1. silicon, Au–C defect pair (Au_{Si}–C_{i}), charge -2, spin 1/2, about Cs symmetry, nucleus: Si with 4 Si at 2.30 to 2.36 Å, 3.35 Å from the atom with the most spin, mean of 2 alike: PBEsol on HSE06 geometries (remark: another electronic state than HSE06's; the isotropic part lacks core polarization) Si-29 contact hyperfine constant -28.9 MHz, axial spin-dipolar term b of the ²⁹Si A-tensor (A∥ = a_iso + 2b) -3.88 MHz